| Compound | Space group | Method | Young's modulus [GPa] |
|---|---|---|---|
| Mg₂HfTiN₄ | C2/c, No. 15 | r2SCAN+rVV10 | 374 |
| LiGdHg₇Zn₇Se₈S₈ | Cm, No. 8 | r2SCAN+rVV10 | 44 |
| Zr₂Nb₃AlGeSi₂ | P4₁, No. 76 | DFT-r2SCAN | 268 |
| Ni₂Pt₃ | P1̄, No. 2 | DFT-r2SCAN | 224 |
| CsSc₃Te₅ | C2/m, No. 12 | r2SCAN+rVV10 | 49 |
| GdGaAl₂₂Ge₆O₄₈ | P1, No. 1 | DFT-r2SCAN | 260 |
| WIr₂ | Cmcm, No. 63 | DFT-r2SCAN | 521 |
| Hf₁₆Ni₃₁HgAl₁₆ | Cm, No. 8 | DFT-r2SCAN | 130 |